DFT results

ZrCl₄ adsorbate on a fluorinated wz-ZnO(0001) slab with 5.6 bridging F per nm² (coverage 0.92 per nm², reacted: split into ZrFCl3 (with F from the surface, on F and Zn) and Cl (on Zn), 1 Zr-Cl bond opened) was studied in ωB97M-V//r²SCAN+rVV10 (remark: not checked against measurements; the slab has an unscreened polarization field; other products may be lower), where its reactive adsorption energy from the gas (negative if exothermic) equals -3.13 eV.

Within r²SCAN+rVV10, BCl₃ on AlN(101̄0) (F on every top Al, H on every top N, one each) (coverage 1.08 per nm², reacted: split into BFCl2 (with F from the surface, unbound) and Cl (on Al), 1 B-Cl bond opened) (remark: not checked against measurements; other products may be lower) is found to have a reactive adsorption energy from the gas (negative if exothermic) of -0.80 eV.